Simulation summary

- Cu(C5H10NO2S)(H2O)3⁺ (aq), octahedral, doublet, ligand bound by 1 amine N, 1 carboxyl O and 1 thioether S; ligand, in any protonation state: L-methioninate: B3LYP-D4/C-PCM with no outer waters Cu–N(amine) bond length 1.990 angstrom, copper–carboxyl oxygen bond length 2.002 angstrom, bond length from Cu to the ligand's thioether S 2.721 Å, shortest bond distance between copper and an aqua ligand 2.033 angstrom, longest Cu–water bond distance 2.432 angstrom